Calculations on gaseous Nb(NtBu)(OH)2 (name: (tert-butylimido)dihydroxoniobium) with G0W0@ωB97X-D3(BJ)//ωB97X-D3(BJ) (remark: not checked against measurements) yield a binding energy of occupied level 7 counted down from the HOMO, degenerate levels counted once of 12.1 eV, a binding energy of occupied level 8 counted down from the HOMO, degenerate levels counted once of 12.2 eV, a binding energy of occupied level 9 counted down from the HOMO, degenerate levels counted once of 12.9 eV, a binding energy of occupied level 10 counted down from the HOMO, degenerate levels counted once of 13.1 eV, a binding energy of occupied level 11 counted down from the HOMO, degenerate levels counted once of 13.8 eV and a binding energy of occupied level 12 counted down from the HOMO, degenerate levels counted once of 15.1 eV. With BEEF-vdW on rev-vdW-DF2 geometries, we obtain for an ordered monolayer of the sulfonic acid C4H10O3S (R-SO3H → RSO3* + ½ H2, R = butyl) on bare (111)-oriented rhodium surface (3.22 molecules/nm², 1 per cell) (remark: this kind of calculation missed its lab check; such changes were mostly too negative) a work function change upon coating of -1.96 eV. Calculations on the reaction Al-N + H2S → Al-SH + H-N of one molecule with one Al-N bond in glassy AlN (at one 1.84 Å bond picked for a low transition state, with the attacked Al bonded to 4 N, and the leaving N to 4 Al at angles of 87°, 119° and 125° to the bond, with the molecule beside it, before it reacts) with r2SCAN+rVV10 (remark: a learned potential made the glass; other bonds change too) yield an attacked-Al Bader charge of 2.41 e, a net Bader charge on the departing N of -2.38 e, a partial charge (Bader) on the molecule's S of -0.27 e and a transferred-H Bader charge of -0.02 e. With HSE06 + one-dimensional multiphonon theory, we obtain for a Li-on-Ga substitution paired with a vacancy on the O sublattice in beta-Ga2O3 [C2/m, monoclinic] (Ga site: 6-fold O coordination, mean distance 2.00 Å, O site: 3-fold Ga coordination, mean distance 1.87 Å, net moment 1 μB (q = -1) and 0 μB (q = -2), metastable geometry for q = -1) (remark: one charge is never the lowest (negative U); such values missed their lab check badly, and real capture can be far faster) an electron trapping cross-section at 300 K, direct multiphonon mechanism, trap charge -1 before capture of 3.3e-15 cm², an electron trapping cross-section at 150 K, direct multiphonon mechanism, trap charge -1 before capture of 1.2e-15 cm², an electron trapping cross-section at 450 K, direct multiphonon mechanism, trap charge -1 before capture of 4.6e-15 cm², an electron trapping coefficient at 300 K via direct multiphonon emission, trap charge state -1 prior to capture of 7.3e-08 cm³/s and a thermal activation energy of σ_n near 300 K, electron capture at q = -1 of 0.03 eV. With r²SCAN, we obtain for the O-site F dopant in a-InGaZnO4 (original O-site coordination: Ga, Zn and In at 1.82, 2.01 and 2.11 Å, respectively) (remark: a learned potential made the glass; not checked against measurements; one site in one model; includes a lasting rearrangement of the glass) a Fermi level, counted upwards from the conduction band minimum, at which the ion takes two electrons and parts into a neutral O vacancy and a distant ion (charge +1) of 0.55 eV. With r2SCAN+rVV10, we obtain for the etch step (*Ge)(*GeH)2Ge• + CF3I(g) → (*Ge)(*GeH)2GeI + CF3(g) (the dangling bond taking I from CF3I) on H-Ge(110) surface with each top Ge atom singly terminated (cell area 1.36 nm²) a length of the newly formed Ge–I bond in the product of 2.57 Å. Calculations on an Au-on-Mg substitution in periclase (MgO) (charge +2, spin 1/2, about D4h symmetry, nucleus: Au with 6 O at 2.02 to 2.21 Å, part of the defect and with the most spin) with r2SCAN on HSE06 geometries (remark: transition-metal guests' couplings missed their lab check; the orbital term is left out, and may be large) yield an isotropic HFCC of gold-197 of -52.5 MHz and a dipolar part T of the ¹⁹⁷Au hyperfine coupling (A∥ = a_iso + 2T) of 16.9 MHz. With B3LYP-D4/C-PCM with no outer waters, we obtain for the aqueous [Sn(NO3)2(H2O)2] complex (roughly pentagonal pyramidal, singlet, ligand bound by 4 O; ligand, in any protonation state: nitrate) a r(O–H) for the most positive H of 0.972 Å, a zero-point energy of 205.3 kJ mol⁻¹ and a CN of Sn of 6.